Ag₂CoSnS₄ (space group I-4), -1% (001) biaxial strain; MACE-MPA-0 (machine-learned potential); cell volume per atom: 22.7 Å3/atom
BaAl₂TiO₆ (space group R-3); DFT (PBEsol); CBM effective mass: 2.27 m_e
europium diiodide (EuI₂) (space group Pnma); DD-r2SCANH; max. atomic spin moment ms: 6.665 μB
BaLaMn2S5 (space group P4/mmm), -0.75% biaxial strain in the (001) plane; PBEsol+DMFT; largest long-lived d-shell local moment in the paramagnetic state: 3.837 μB; largest instantaneous d-shell magnetic moment: 3.966 μB
Al₃BP₄ (space group R3m); DFT-LDA; calculated minimum direct energy gap: 1.163 eV
Ni₃AgCuAl₃ (space group Pmm2); DFT-LDA; calculated band gap: 0.00 eV
IrRu₅ (space group Cmmm), -2% (001) biaxial strain; DFT (r2SCAN); length of lattice vector a: 3.725 angstrom; unit-cell edge length b: 11.17 angstrom; length of lattice vector c: 3.869 angstrom; crystallographic density Dx: 14.40 g/cm³; average nearest-neighbor distance: 2.625 angstrom; shortest bond length from Ru to its first coordination sphere: 2.612 angstrom
AgMn₂GaTe₄ (space group I-42m); PBEsol+DMFT (remark: not the ground state); largest long-lived d-shell local moment in the paramagnetic state: 4.267 μB; largest instantaneous d-shell magnetic moment: 4.323 μB